- Si(100)-2×1 saturated with one NH₂ and one H per dimer (NH₂ groups aligned on one side of the row), band of the umbrella of CH3 bonded to Si (3 modes per cell) at the reacting site after the step N-H* + SiMe3(NMe2) → N-SiMe3* + HNMe2, cell area 1.2 nm²: r2SCAN+rVV10 (remark: not checked against measurements; this method's intensities are noisy on Si and Ge, and weak ones by twofold or more; the product may have lower forms) IR intensity per cell from the dynamic dipole normal to the surface 25 km/mol
- α-cristobalite SiO₂(101) with a single-silanol density of 4.9 nm⁻², band of the Si-O stretch of O bonded to Hf and Si (mixed with the Hf-O stretch of O bonded to Hf and Si; one mode per cell) at the reacting site after the step O-H* + HfCl4 → O-HfCl3* + HCl, cell area 1.6 nm²: GGA-PBEsol (remark: not checked against measurements; the product may have lower forms; rough, from few k-points) integrated IR absorption intensity per cell, summed over both in-plane polarisations 270 km/mol